Computed values

Formula	Case	Method	Remark	Result
freestanding (001)-oriented tetragonal HfO2 (P42/nmc) thin film with a thickness of 6 cation layers	indices referred to a 3.6 × 3.6 × 5.2 Å cell, 2 O adsorbed as peroxide per 25 Å² surface cell on each side	PBEsol on r²SCAN+rVV10 geometries	not checked against measurements; it may have no barrier to the lower form; only metastable	surface energy (mean of both faces, relative to the crystal and free O2 at 0 K) 1.73 J/m2; energy relative to the bulk monoclinic (P21/c) phase and free O2 at 0 K 591.4 meV per cation; energy change from the bare film (per O added as a peroxide, taking up O2, negative if favorable) 0.224 eV; magnitude of the difference between its faces' vacuum levels 1.42 eV
unsupported 8-cation-layer ZrO2 (201) slab cleaved from the antipolar Pbca phase	indexed with a = 10.1 Å, b = 5.3 Å, c = 5.1 Å, no adsorbates	LDA on r²SCAN+rVV10 geometries	not checked against measurements	surface energy (mean of both faces) 1.69 J/m2; energy relative to the bulk monoclinic (P21/c) phase 521.5 meV per cation; energy of the crystal that it was cut from relative to the bulk monoclinic (P21/c) phase 26.4 meV per cation; magnitude of the difference between its faces' vacuum levels 0.00 eV
a free-standing (011) film of 8 cation layers cut from monoclinic (P21/c) Hf0.5Zr0.5O2	Hf and Zr in alternate planes, with 3 × (O replaced by NH) on each face per 38 Å² cell	HSE06 on r²SCAN+rVV10 geometries	not checked against measurements	surface energy (mean of both faces, relative to the crystal and free NH3 and H2O at 0 K) 2.70 J/m2; energy relative to the bulk monoclinic (P21/c) phase and free NH3 and H2O at 0 K 792.6 meV per cation; energy change from the bare film (per O replaced by NH, taking up NH3 and giving off H2O, negative if favorable) 0.906 eV